Calculated properties

compound; symmetry; case; method; remark; result; measured
stannite CFTS; -; +4.5% uniaxial strain along [110]; DFT (PBE); -; net magnetic moment 0.5 μB per atom; -
tetragonal Ba4BiSb; I4mm; -0.8% biaxial strain in the (001) plane; DFT (PBE); -; strain normal to the (001) plane 0.373 %; -
MoSe2 (molybdenum diselenide); -; two-dimensional crystal, -1% biaxial strain in its plane; r2SCAN meta-GGA; -; electron affinity 3.9 eV; -
tetragonal Ga4NP3; P-4m2; +2.25% shear strain between [100] and [001]; revPBE+D3(BJ); -; calculated smallest direct gap 0.600 eV; -
monoclinic HfZrTi2O8; Pm; -; SCAN; doubtful: it includes the strain energy of another functional's geometry; formation energy -3.6 eV per atom; -
trigonal TaWMo2N4; P3m1; +1% uniaxial strain along [0001]; vdW-DF-C09; -; calculated band gap 0.0 eV; -
trigonal Na3LiS4; P-3m1; -; DFT-LDA; -; "lattice constant a 4.294 Å; lattice constant c 9.605 Å; density 2.211 g/cm³; mean distance to the nearest neighbour 2.463 Å; shortest distance from Na to its first shell of neighbours 2.704 Å; longest distance from Na to its first shell of neighbours 2.853 Å"; -
trigonal In4N3Sb; P3m1; -; DFT (PBE); -; calculated band gap 0.0 eV; -
orthorhombic SrZrO3 (strontium zirconate); Imma; -; HSE06@PBE; -; calculated smallest direct gap 5.570 eV; -
RhCo; Pm-3m; -; DFT (PBE); doubtful; density of states within about 0.2 eV of the Fermi level 1.454 states/eV per atom; -
NaNbO3; R3m; +1.2% biaxial strain in the (11-20) plane; PET-OMat-S (machine-learned potential); -; "energy relative to the unstrained cell 2.277 meV/atom; mean in-plane stress, positive in tension 2.270 GPa"; -
orthorhombic Sr3ZrHfTiO9; Amm2; -; r2SCAN meta-GGA; -; mean electron effective mass 0.80 electron masses; -
Pd2Pt6GeSi7; Pm; -; DFT (PBEsol); doubtful: the result may have an error that comes from the set-up or the analysis; mean distance from the Pt site to its first shell of neighbours 2.655 Å; -
tetragonal Sr2HfMnO6; P4/mmm; +1.2% biaxial strain in the (001) plane; DFT (PBEsol); not the ground state; net magnetic moment 0.3 μB per atom; -
cubic Au (gold); Im-3m; -; DFT (PBE); -; "density 18.14 g/cm³; mean distance to the nearest neighbour 2.861 Å; lattice constant a 3.304 Å; mean distance from the Au site to its 8 nearest neighbours 2.861 Å"; Au (fc cubic, Fm-3m): density = 19.3 g/cm³ (293 K)
monoclinic Pt2LiAg3H4; C2; -; revPBE; -; density of states within about 0.2 eV of the Fermi level 0.117 states/eV per atom; -
rhombohedral CuAsF4; R-3m; -; r2SCAN meta-GGA; -; mean electron effective mass 1.24 electron masses; -
trigonal PbVNAs; P3m1; -; rev-vdW-DF2; -; "lattice constant a 3.249 Å; lattice constant c 8.206 Å; density 7.683 g/cm³; mean distance to the nearest neighbour 2.238 Å"; -
InAlSb2; P3m1; +1.5% uniaxial strain along [11-20], other dimensions held; DFT (PBEsol); -; "energy relative to the unstrained cell 1.798 meV/atom; uniaxial stress, positive in tension 1.195 GPa"; -
rhombohedral InGaNSb; R3m; +0.8% biaxial strain in the (0001) plane; DFT (PBEsol); -; "lattice constant a 3.909 Å; lattice constant c 19.66 Å; density 6.136 g/cm³; mean distance to the nearest neighbour 2.187 Å; shortest distance from Sb to its first shell of neighbours 2.570 Å; longest distance from Sb to its first shell of neighbours 2.857 Å"; -
tetragonal Pb2SbCl; P4/mmm; -; AM05+SOC; doubtful; mean Fermi velocity 5.016 10⁵ m/s; -
monoclinic HfCl4 (hafnium tetrachloride); P2/c; +4.5% shear strain between [010] and [001]; HSE06@PBE; -; calculated band gap 5.4 eV; -
hexagonal ScFe4Ag2In2; P63/mmc; -; DFT (PBE); -; volume 18 Å³ per atom; -
tetragonal YPt2Ga2; I4/mmm; -3% biaxial strain in the (110) plane; RPBE; -; density of states within about 0.2 eV of the Fermi level 0.480 states/eV per atom; -